GGA-PBE run on Pt2Re2S7Se [P3m1, no. 156] finished: net magnetic moment = 0.05 μB/atom
GGA-PBEsol run on ordered W0.6Mo0.4Si2 [C2/m, no. 12], +1% axial strain in the [001] direction finished: volume = 13.4 Å³/atom
PET-MAD-S 1.6 (machine-learned potential) run on GaBNP [Amm2, no. 38] (remark: doubtful: it includes the strain energy of another functional's geometry) finished: formation energy = 0.12 eV/atom
GGA-PBE run on hcp Ag (remark: doubtful: it includes the strain energy of another functional's geometry) finished: energy relative to the fcc structure = 0.74 meV/atom
GGA-PBEsol run on Sc2InGaO6 [P-6m2, no. 187], P = 3 GPa finished: change in volume = -1.610 %
GFN1-xTB (tight binding) run on ordered Ge0.5Si2.5N4 [I-4, no. 82], +3% (001) biaxial strain (remark: doubtful) finished: hole mass (harmonic mean over directions) = 2.607 m_e
GGA-PBEsol run on cubic ScN, +0.8% (001) biaxial strain finished: lowest optical phonon at the zone centre (negative if imaginary) = 277.1 cm⁻¹
GGA-PBE run on ordered Hf0.5Ti0.5N [P4/mmm, no. 123], -0.8% axial strain in the [110] direction finished: volume = 10.6 Å³/atom
EAM (force field) run on Fe2NiCu [Cm, no. 8] finished: bulk modulus = 135 GPa
LDA run on ordered CuSe0.5Te0.5 [P-6m2, no. 187] finished: density of states within about 0.2 eV of the Fermi level = 0.509 states/eV per atom, mean Fermi velocity = 7.009 10⁵ m/s
GGA-PBE run on zinc-blende MgSe [F-43m] finished: static dielectric constant = 7.3
GGA-PBE run on HfSn3O8 [Pm, no. 6] finished: lattice constant a = 5.923 Å, lattice constant b = 3.995 Å, lattice constant c = 9.522 Å, density = 4.884 g/cm³, mean distance to the nearest neighbour = 1.996 Å, β of the conventional cell = 90.54 °
GGA-PBE run on ZnCr2O4 [I41/amd] finished: mean electron effective mass = 0.92 m_e
GGA-PBEsol run on Fe [I4/mmm, no. 139], -3.6% (110) biaxial strain, out-of-plane dimension fixed finished: density of states within about 0.4 eV of the Fermi level = 1.351 states/eV per atom, largest spin moment on one atom = 0.883 μB, energy relative to the unstrained cell = 47.38 meV/atom, mean in-plane stress, positive in tension = -21.75 GPa; vs lab value: unstrained Fe (γ (fcc), Fm-3m): ordered moment 0.7 μB (for Fe, approximate, metastable γ-Fe at low temperature)
GGA-PBE run on ZrSiC2 [P63mc] finished: formation energy = -0.01 eV/atom
GGA-PBE run on ordered GeS0.5Te0.5 [Pm, no. 6], +1.6% (100) biaxial strain, out-of-plane dimension fixed finished: mean electron effective mass = 0.27 m_e